Al3 Ni2 Ru4 Ti3 (No. 156) was studied in PET-OMat-S (machine-learned potential), where its polycrystalline shear modulus in the Voigt-Reuss-Hill approximation equals 92.11 GPa, its polycrystalline Young's modulus (Hill) equals 238.4 GPa, its E − E(P-3m1 order, 67% unlike pairs) equals 3.551 meV/atom, its Poisson's ratio ν_H in the Hill approximation equals 0.294, its speed of sound (longitudinal, polycrystalline) equals 6.459 km/s and its transverse wave speed c_T in a polycrystalline solid equals 3.489 km/s.
Within BEEF-vdW, Hf1 S2 (No. 164) (cell parameters taken from PtS2) (remark: doubtful: it relaxed to a cell whose proportions differ from the given one's by over 8%) is found to have a polycrystalline shear modulus in the Voigt-Reuss-Hill approximation of 27.53 GPa, a polycrystalline Young's modulus (Hill) of 67.83 GPa, an elastic constant C11 of 156.3 GPa, an elastic constant C12 of 33.41 GPa and an elastic constant C13 of 10.63 GPa.
Within MACE-MPA-0 (machine-learned potential), N5 Nb1 Ti4 (No. 139) is found to have a polycrystalline shear modulus in the Voigt-Reuss-Hill approximation of 146.3 GPa, a polycrystalline Young's modulus (Hill) of 368.9 GPa, an elastic constant C11 of 451.9 GPa, an elastic constant C12 of 229.5 GPa, an elastic constant C13 of 105.1 GPa and an elastic constant C33 of 525.6 GPa.
Within PET-MAD-S 1.6 (machine-learned potential), Au1 In3 Sc2 (No. 156) is found to have a polycrystalline shear modulus in the Voigt-Reuss-Hill approximation of 36.85 GPa, a polycrystalline Young's modulus (Hill) of 94.02 GPa, an elastic constant C11 of 141.4 GPa, an elastic constant C12 of 83.72 GPa, an elastic constant C13 of 30.21 GPa and an elastic constant C33 of 93.24 GPa.